First-principles data

When Na2In3Ge3 (P6_3cm, #185) (start: r²SCAN) is calculated with G0W0 from r²SCAN, the lifetime of electrons at 2 eV by G0W0 is 12.5 fs, the inelastic mean free path of electrons at 2 eV by G0W0 is 8.2 nm, the lifetime of holes at 2 eV by G0W0 is 2.6 fs, the inelastic mean free path of holes at 2 eV by G0W0 is 1.7 nm and the inelastic mean free path of electrons at 5 eV by G0W0 is 1.6 nm.

We ran DFT (r2SCAN) on La3Sc3Sb5Te (P3m1, #156) and found that its density is 5.94 g/cm³, its energy above competing phases is 38 meV/atom, its cohesive energy is 4.60 eV/atom and its states at Fermi level is 0.24 per eV per atom.

We ran DFT (r2SCAN) on the TiMo2C2 (10-11) surface (P-3m1, #164) and found that its surface energy is 2.3 J/m2.

When CaBi2O4 (C2/m, #12) is calculated with Boltzmann equation in r²SCAN+rVV10, the share of the lattice thermal conductivity that is tunnelling between modes at 300 K by the Boltzmann equation in r2SCAN is 6.92 %, the ratio of the best direction's lattice thermal conductivity to the worst's at 300 K by the Boltzmann equation in r2SCAN is 2.33, the lattice thermal conductivity in its worst direction at 300 K by the Boltzmann equation in r2SCAN is 2.72 W/(m K), the mean width of the phonons, as a share of their frequency, at 300 K by the Boltzmann equation in r2SCAN is 3.27 % and the mean lattice thermal conductivity in r2SCAN with dispersion forces at 300 K is 4.1 W/(m K).